Cu2GaAlSe4 [I-4], +3.6% shear strain between [110] and [001]
functional: HSE06 hybrid DFT
lowest q = 0 optical phonon frequency ν_opt (minus sign if imaginary): 63.58 cm-1

BaAuSi [P63/mmc]
functional: HSE06 hybrid DFT
lowest q = 0 optical phonon frequency ν_opt (minus sign if imaginary): 48.00 cm-1

Ru2PtNi [Pmm2]
functional: GGA-PBEsol
lowest q = 0 optical phonon frequency ν_opt (minus sign if imaginary): 115.3 cm-1
λe-ph: 0.358
electron mean free path (EMFP) at room temperature: 6.089 nm

PbGe2Si3N8 [R-3m]
functional: GGA-PBEsol
lowest q = 0 optical phonon frequency ν_opt (minus sign if imaginary): 118.6 cm-1

RaInO6I [P312]
functional: r2SCAN meta-GGA
lowest q = 0 optical phonon frequency ν_opt (minus sign if imaginary): 77.96 cm-1
mean electronic dielectric constant ε∞: 3.194
directionally averaged long-wavelength refractive index: 1.787

Ni3InAl2 [P4/mmm]
functional: HSE06 hybrid DFT
lowest q = 0 optical phonon frequency ν_opt (minus sign if imaginary): 103.9 cm-1

Y3Sc2InN6 [C2/m]
functional: GGA-PBEsol
lowest q = 0 optical phonon frequency ν_opt (minus sign if imaginary): -48.93 cm-1

RhNiCuAl3 [P4mm]
functional: GGA-PBEsol
lowest q = 0 optical phonon frequency ν_opt (minus sign if imaginary): 121.9 cm-1